DFT results

Calculations on Fe13Ge3 (Pm-3m) with DFT (r2SCAN) yield a ΔH_f of -0.04 eV per atom.
Calculations on BaSeF (Cmce) with r²SCAN+rVV10 yield a ΔH_f of -2.92 eV per atom.
Calculations on Cd₄PtPd₁₅ (P4/mmm, no. 123) with DFT (r2SCAN) yield a ΔH_f of -0.23 eV per atom.
With r²SCANh, we obtain for SnZnO₂ (C2/m, no. 12) a ΔH_f of -1.39 eV per atom.
Calculations on PbCa₂ (Pnma, no. 62) with DFT (r2SCAN) yield a ΔH_f of -0.72 eV per atom. In the lab, it shows a formation enthalpy of -215.6 kJ/mol.
Calculations on Al₂Ag₁₀Sr (Immm, no. 71) with DFT (r2SCAN) yield a ΔH_f of -0.10 eV per atom.
Calculations on Rh₃FeY₂ (P6₃/mmc, no. 194) with DFT (r2SCAN) yield a ΔH_f of -0.65 eV per atom.
With r²SCAN+U, we obtain for Cr₂Ba₂CsF₁₁ (I4/mmm, no. 139) a ΔH_f of -3.56 eV per atom.
Calculations on MnCo2Ga3 (P-3m1) with DFT (r2SCAN) yield a ΔH_f of -0.14 eV per atom.
With DFT (r2SCAN), we obtain for Ag₂CaS₂ (P3̄m1, no. 164) a ΔH_f of -1.04 eV per atom.
With DFT (r2SCAN), we obtain for TaMnGe (P-62m) a ΔH_f of -0.34 eV per atom.
Calculations on chalcopyrite InCuSe₂ with r²SCAN+rVV10 yield a ΔH_f of -0.54 eV per atom. In the lab, it shows a formation enthalpy of -200 kJ/mol.
Calculations on CdCuAgSiSe₄ (I4̄, no. 82) with DFT (r2SCAN) yield a ΔH_f of -0.45 eV per atom.
With DFT (r2SCAN), we obtain for Zr2Co2In (P4/mbm) a ΔH_f of -0.35 eV per atom.
Calculations on Ta2CoB2 (P4/mbm) with DFT (r2SCAN) yield a ΔH_f of -0.70 eV per atom.
With hybrid DFT (HSE06), we obtain for pyrochlore Ru₂Ca₂O₇ a ΔH_f of -1.77 eV per atom.
Calculations on Zr3Os4Ga8 (Fm-3m) with DFT (r2SCAN) yield a ΔH_f of -0.40 eV per atom.
With DFT (r2SCAN), we obtain for Ni₄HfAs₂ (P4₂/mnm, no. 136) a ΔH_f of -0.51 eV per atom.
With hybrid DFT (HSE06), we obtain for Cr2SiO4 (Fddd) a ΔH_f of -2.35 eV per atom.
Calculations on CsCl-type CdSm with DFT (r2SCAN) yield a ΔH_f of -0.38 eV per atom.
With DFT (r2SCAN), we obtain for IrY₃Ge₃ (C2/m, no. 12) a ΔH_f of -0.99 eV per atom.
With DFT (r2SCAN), we obtain for SrNi2Ge2 (I4/mmm) a ΔH_f of -0.52 eV per atom.
With DFT (r2SCAN), we obtain for WN2 (P6422) a ΔH_f of -0.30 eV per atom.
With DFT (r2SCAN), we obtain for Sc4Hf3O12 (P-1) a ΔH_f of -3.82 eV per atom.
With DFT (r2SCAN), we obtain for Ga₂NiHf₆ (P6̄2m, no. 189) a ΔH_f of -0.42 eV per atom.
Calculations on Co₃Ti₂Sc (P4/mmm, no. 123) with DFT-PBEsol yield a ΔH_f of -0.41 eV per atom.
Calculations on Ni₃La₄Ge (Pmm2, no. 25) with DFT (r2SCAN) yield a ΔH_f of -0.43 eV per atom.
Calculations on AlZn₂AgS₄ (I4̄2m, no. 121) with DFT (r2SCAN) yield a ΔH_f of -0.93 eV per atom.
Calculations on Ni₁₂Fe₁₇ (I4̄3m, no. 217) with DFT (r2SCAN) yield a ΔH_f of -0.01 eV per atom.
With r²SCAN+rVV10, we obtain for ZrNa₂TeO₆ (P2₁/c, no. 14) a ΔH_f of -2.30 eV per atom.
Calculations on GdNa₃Cl₆ (R3̄, no. 148) with r²SCAN+rVV10 yield a ΔH_f of -2.34 eV per atom.
Calculations on CuNaO₂ (Cmcm, no. 63) with r²SCAN+U yield a ΔH_f of -1.13 eV per atom.